Q: What does DFT-PBEsol give for the neutral Au vacancy (site 4 of 4) in In₂AgAu₉ [P4/mmm] (24-atom cell, chemical potentials of the pure elements)?
A: The E_f is 0.52 eV.

Q: What does DFT-PBEsol give for the (100) face of InMg₂Ba₆ [Fmmm] (12.1 Å thick film)?
A: The near-Fermi-level density of states (DOS, window half-width ≈ 0.2 eV) is 1.208 states/eV per atom.

Q: What does r2SCAN+SOC give for the neutral S vacancy (site 2 of 4) in MoNb₂TaS₈ [Pmm2] (24-atom cell, chemical potentials of the pure elements) (remark: doubtful: it includes the strain energy of another functional's geometry)?
A: The E_f is 2.32 eV.

Task: estimate the DFT (LDA) result for Ti₄C₂AsP [P6̄m2].
Answer: near-Fermi-level density of states (DOS, window half-width ≈ 0.4 eV) 0.542 states/eV per atom

Q: What does DFT (r2SCAN) give for a Bi-for-Si substitution in CdAg₂SiSe₂Te₂ [C2] (1 in every 4 substituted)?
A: The calculated largest energy gap near the Fermi level is 0.594 eV and the calculated HOMO-LUMO gap is 0.000 eV.

Task: estimate the DFT (r2SCAN) result for the (100) face of Sn₃IrLa [I4mm] (9.5 Å thick film) (remark: doubtful).
Answer: near-Fermi-level density of states (DOS, window half-width ≈ 0.2 eV) 0.453 states/eV per atom

Q: What does r2SCAN+D3(BJ) give for NbCl3Br [C2/m]?
A: The calculated E_g is 1.23 eV.

Q: What does optB88-vdW give for the (101̄0) face of Pt₇Rh₂ [P3̄1m] (16.5 Å thick film)?
A: The near-Fermi-level density of states (DOS, window half-width ≈ 0.2 eV) is 1.923 states/eV per atom.

Q: What does DFT (r2SCAN) give for Co substituting for Ni (next to 2 In, 8 Ni and 2 Ta) in TaNi6In [P4/mmm] (1 in 24)?
A: The length of lattice vector a is 3.668 angstrom, the c-axis lattice parameter is 7.287 angstrom, the average nearest-neighbor distance at the 12-coordinate dopant site is 2.584 angstrom and the volume change per atom is -0.080 %.

Q: What does MACE-MPA-0 (machine-learned potential) give for Hf₈B₃C₅ [I4/mmm]?
A: The average volume per atom is 13.3 Å³/atom.

Task: estimate the optB88-vdW result for a Bi-for-Nb substitution in IrNb₃ [Pm3̄n] (1 in every 24 substituted) (remark: doubtful: it includes the strain energy of another functional's geometry).
Answer: substitution energy 1.88 eV

Q: What does DFT (r2SCAN) give for the neutral P vacancy in a sheet of AuPS₂ (supercell of 32 atoms)?
A: The vertical distance between the top and bottom atoms is 3.244 angstrom, the average outward displacement of the defect's nearest neighbors is -0.197 angstrom and the largest displacement of a host atom is 1.345 angstrom.

Task: estimate the DFT (r2SCAN) result for the neutral N vacancy (next to 3 Al and 1 Ga) in Al₆GaYN₈ [P4̄2m] (supercell of 32 atoms) (remark: doubtful: the moment doesn't fit the electron count, so bands are partly filled on this k-mesh).
Answer: cell spin magnetic moment 0.852 μB and maximum site-projected spin moment 0.059 μB

Task: estimate the DFT-PBEsol result for Ge₉C [Cm].
Answer: minimum optical phonon frequency ω_min at the Γ point (imaginary modes negative) 67.30 cm^-1

Q: What does HSE12 give for an atomically thin sheet of 1T-Ta₂CS₂ (3-layer) (remark: doubtful)?
A: The electron work function is 5.62 eV.

Task: estimate the hybrid DFT (HSE06) result for the (010) face of Al₂Ga₂InP₅ [Cm] (5.9 Å thick film).
Answer: calculated min. direct gap 1.441 eV